Simulation summary

## monoclinic HfO2 (P21/c), Al on Hf's site next to N on O's site, in its lowest form at each charge
DD-r2SCAN results
remark: not checked against measurements
relaxation volume (charge +3, Fermi level at the valence band top): -0.5 Å³
relaxation volume (charge +3, Fermi level at the conduction band bottom): 3.3 Å³

## gaseous CH3C≡CH, name: propyne
r2SCAN-D4//ωB97X-D3(BJ) results
adiabatic ionization energy: 9.87 eV

## bare Ru(0001) versus methylated amorphous SiO2 (a model of SiOCH), with 2.8 Si-CH3 and 1.4 OH per nm², initial uptake of tricarbonyl(trimethylenemethane)ruthenium after the inhibitor iodoethane (100 Pa; a full layer wherever it stays), precursor at 10 Pa
transition-state theory on r2SCAN+rVV10 (no better than guessing on published processes) results
remark: this method missed its lab check on sticking probabilities; first steps on ideal surfaces, not a film's selectivity; one patch of a glass that a learned potential made; the limits are for a further step that takes 1 s or no time; the slab may have a lower form; this approach missed its lab check on selectivity; uptake on Ru(0001) is rough; uptake on SiOCH may be too low
lower limit of log10 of the uptake rate on Ru(0001) over that on SiOCH (250 °C): -0.6
lower limit of log10 of the uptake rate on Ru(0001) over that on SiOCH (350 °C): -0.5
upper limit of log10 of the uptake rate on Ru(0001) over that on SiOCH (250 °C): 0.8
upper limit of log10 of the uptake rate on Ru(0001) over that on SiOCH (350 °C): 2.8

## amorphous Si₃N₄ surface with 4.3 NH₂ nm⁻² and 4.3 NH nm⁻², bis(ethylcyclopentadienyl)ruthenium adsorbed, 1.16 nm² cell, gas at 10 Pa
transition-state theory on HSE06-D3(BJ)//r2SCAN+rVV10 results
remark: not checked against measurements; crowded by its periodic images; one patch of a glass that a learned potential made; the slab has a lower form
log10 of the equilibrium fractional coverage by the intact molecule, ignoring reactions (250 °C): -4.4

## a 4-atom Pd cluster on Mo(110), lowest flat-lying form
r2SCAN+rVV10 results
shortest Pd-Pd distance within the cluster: 2.75 Å
shortest distance to a surface Mo atom: 2.54 Å
net Bader charge on the cluster: -2.07 e
net Hirshfeld spin moment on the cluster: 0.0 μB
adhesion energy against the free cluster frozen in this shape (positive if bound): 16.37 eV

## a-SiO₂ (4.1 OH/nm²), reaction O-[C3H9Si]* + MoOF4 → O-MoOF3* + [C3H9Si]F at a full inhibitor layer of (dimethylamino)trimethylsilane (bound by SiMe3(NMe2) + H* → SiC3H9* + C2H7N; 2.8 per nm²), less one molecule per cell,, 1.45 nm² cell
r2SCAN+rVV10 results
remark: not checked against measurements; one patch of a glass that a learned potential made; the slab has a lower form
transition-state energy (relative to the separated reactants): 0.71 eV
activation barrier (from the adsorbed state): 1.55 eV
reaction energy (from the separated reactants to the adsorbed products): -0.82 eV
reaction energy (from the separated reactants to the separated products): -0.51 eV

## oxidative attack of H₂O₂ on the In–As bond of the InCl₂(H₂O)–AsH₂ cluster model of InAs in water, 3 further explicit waters, etchant at 1 mol/L, multistep oxidation
ωB97M-V/SMD//B3LYP-D4 results
remark: this method missed its lab check; B3LYP-D4 and ωB97M-V disagree, so the saddle may be misplaced; probably too high, as this functional overestimates saddles with a long O-O bond; the metal has fewer neighbors than in many solids, so may react far more easily than its film; the metal may hold too few waters; ωB97M-V's barriers on metals are below measured ones
gas-phase electronic part of the Gibbs energy barrier at 25 °C: -4.4 kJ/mol
continuum solvation part of the Gibbs energy barrier at 25 °C: 66.9 kJ/mol
zero-point part of the Gibbs energy barrier at 25 °C: -0.3 kJ/mol
thermal enthalpy part of the Gibbs energy barrier at 25 °C: -0.3 kJ/mol
entropic (-TΔS) part of the Gibbs energy barrier at 25 °C: 54.6 kJ/mol

## amorphous InGaZnO₄, Zn atom (bonded to 5 O at 1.97 to 2.20 Å) (the lower in coupling of 2 such), defect-free, quenched sample 7
r2SCAN with semicore states results
remark: such values missed their lab check; a learned potential made the glass
quadrupole coupling C_Q of ⁶⁷Zn: 11.5 MHz

## the reaction CH3CH* → CH2CH* + H* on Ru(0001)
harmonic transition-state theory on r2SCAN+rVV10//rev-vdW-DF2 results
remark: the same calculation in rev-vdW-DF2 missed its lab check on barriers
log10 of the forward rate constant in s⁻¹ (200 °C): 10.8
log10 of the forward rate constant in s⁻¹ (300 °C): 11.1
log10 of the forward rate constant in s⁻¹ (400 °C): 11.3
log10 of the backward rate constant in s⁻¹ (300 °C, per site at unit coverages): 7.3

## AlClI(ads) → AlI(ads) + Cl(ads) on NiAl(110) with mixed Al/Ni termination
harmonic transition-state theory on rev-vdW-DF2 results
remark: this method missed its lab check on barriers
log10 of the forward rate constant in s⁻¹ (200 °C): 7.2
log10 of the forward rate constant in s⁻¹ (300 °C): 8.1
log10 of the forward rate constant in s⁻¹ (400 °C): 8.8
log10 of the backward rate constant in s⁻¹ (300 °C, per site at unit coverages): 12.2

## the gas-phase protolysis AlH(CH3)2 + HI → AlH(CH3)I + CH4
ωB97X-D3(BJ) results
Al-C distance (reacting bond in the first reactant): 1.95 Å
Al-C Mayer bond order (reacting bond in the first reactant): 1.06
Hirshfeld charge on the Al in the first reactant: 0.55 e
H-I distance (reacting bond in the second reactant): 1.61 Å
H-I Mayer bond order (reacting bond in the second reactant): 0.99

## a-In–Ga–Zn–O with cation ratio In:Ga:Zn = 1:4:1, O atom (neighbours Ga at 1.93 Å (which has 5 O), Ga at 1.97 Å (4 O), Ga at 1.97 Å (5 O), Zn at 2.09 Å (4 O); 3.61 Å from the defect) at an O vacancy holding one H (charge 0; as H on metal; the missing O was bonded to 1 In, 2 Ga and 1 Zn; nearest metals Ga at 1.8 Å, Zn at 2.1 Å, In at 2.3 Å, Ga at 2.5 Å and Ga at 3.5 Å)
LAK on r2SCAN geometries results
remark: not checked against measurements; a learned potential made the glass; it may ionize in a larger cell; this form is never the stable one in HSE06
isotropic ¹⁷O hyperfine coupling: -99.0 MHz
principal ¹⁷O hyperfine value (smallest in size): -90.0 MHz
principal ¹⁷O hyperfine value (middle in size): -90.0 MHz
principal ¹⁷O hyperfine value (largest in size): -117 MHz